Computed values

Task: estimate the DFT (r2SCAN) result for Bi6 Mo1 O12(100) surface (space group P21).
Answer: surface energy 0.4 J/m²

Task: estimate the DFT (r2SCAN) result for the (110) surface of Ga4SnSb2Se (space group I-4).
Answer: surface energy 0.7 J/m²

Q: What does DFT (r2SCAN) give for Li3 O4 Sb1(100) surface (space group P2/c)?
A: The surface energy is 0.8 J/m².

Q: What does DFT (r2SCAN) give for Mo3 Nb4 Ti1(103) surface (space group P4/mmm)?
A: The surface energy is 2.5 J/m².

Task: estimate the DFT (r2SCAN) result for CsCl-type CsBr(321) surface (space group Pm-3m).
Answer: surface energy 0.2 J/m²

Task: estimate the DFT (r2SCAN) result for Ge7 Ru3(111) surface (space group Im-3m).
Answer: surface energy 1.1 J/m²

Task: estimate the r2SCAN+rVV10 result for Ag1 As1 In2 Te2(22-1) surface (space group Cc).
Answer: surface energy 0.5 J/m²

Task: estimate the DFT (r2SCAN) result for Ba5 Bi2 O2(100) surface (space group Ima2).
Answer: surface energy 0.4 J/m²

Q: What does DFT (r2SCAN) give for O3 Pb1 Rb2(110) surface (space group Cmc21)?
A: The surface energy is 0.4 J/m².

Q: What does DFT (r2SCAN) give for Ga2 Mg3 S6(11-23) surface (space group R3)?
A: The surface energy is 0.6 J/m².

Task: estimate the DFT (r2SCAN) result for the (411) surface of Cu8Ga (space group I4/mmm).
Answer: surface energy 1.6 J/m²

Task: estimate the DFT (r2SCAN) result for Ba2 Cu1 O6 U1(112) surface (space group I4/m).
Answer: surface energy 0.8 J/m²

Task: estimate the DFT (r2SCAN) result for Al1 Ta1 Zn1(013) surface (space group Amm2).
Answer: surface energy 2.2 J/m²

Q: What does r2SCAN+rVV10 give for Ag1 Hg1 Se3 Tl1(100) surface (space group Cm)?
A: The surface energy is 0.4 J/m².

Task: estimate the DFT (r2SCAN) result for B1 Cd1 Rh3(111) surface (space group Pm-3m).
Answer: surface energy 1.9 J/m²

Task: estimate the DFT (r2SCAN) result for Hf5 In4 Rh2(100) surface (space group Pbam).
Answer: surface energy 1.6 J/m²

Task: estimate the r2SCAN+rVV10 result for LiPF6·3H2O(11-21) surface (space group P63mc).
Answer: surface energy 0.3 J/m²

Task: estimate the DFT (PBEsol) result for the (101) surface of YCu2Si2 (space group I4/mmm).
Answer: surface energy 1.8 J/m²

Q: What does DFT (r2SCAN) give for Ni3 Sn7(321) surface (space group Im-3m) (NM calculation)?
A: The surface energy is 0.4 J/m².

Task: estimate the r2SCAN+rVV10 result for Be1 Cd4 S5(132) surface (space group I-4).
Answer: surface energy 0.6 J/m²

Task: estimate the r2SCAN+U result for Ga1 Mo1 O3(110) surface (space group C2/c).
Answer: surface energy 1.3 J/m²

Q: What does DFT (r2SCAN) give for Ba1 Cu1 F1 S1(100) surface (space group P4/nmm)?
A: The surface energy is 0.5 J/m².

Task: estimate the DFT (r2SCAN) result for ordered Cd0.25Zn0.75S(110) surface (space group I-42m).
Answer: surface energy 0.5 J/m²

Q: What does DFT (r2SCAN) give for Ga1 O9 Ta3(001) surface (space group Pmc21)?
A: The surface energy is 0.9 J/m².